DFT results

compound; symmetry; system; functional; V/N [Å3/atom]
V2Al; #136; ε_biax = -2.4% in the (001) plane; PET-OMat-S (machine-learned potential); 14
NbHfSTe3; P3m1; -; vdW-DF-cx; 26
BaTiSe3; Amm2; -; DFT-PBE; 27
Ga2AlP2As; #156; -; DFT-PBE; 22